Computed values

Compound, Symmetry, Theory, Result
Hg2Zn2TeS3, C2, DFT-HSE06, theoretical VBM–CBM gap 1.3 eV
MgCdSe2, P-4m2, r²SCAN+rVV10, minimum optical phonon frequency at q = 0 59 cm^-1; maximum zone-center phonon frequency with LO-TO splitting 322 cm^-1
SrLaMnNbO6, P2_1, DFT-r2SCAN, largest atomic magnetic moment 4.12 Bohr magnetons; μ0M 0.00 T; energy of the lowest non-ferromagnetic order relative to the ferromagnetic state -11 meV per magnetic atom
LiScO2, R-3m, DFT-r2SCAN, electronic contribution to the dielectric constant from r2SCAN 3.84
(310) Sc2GeTe4 surface, I-42d, r²SCAN+rVV10, E_surf 0.3 J/m^2
CuScSnS3, Pnma, "MPB, on r²SCAN with the gap of HSE06", smallest centre-to-centre separation of a waveguide pair at λ = 1310 nm 937 nm
AgI4, P1, r²SCAN+rVV10, magnetic moment 0.0 μB/atom
PdSbTe, P2_13, r²SCAN+rVV10, bulk elastic modulus 91 GPa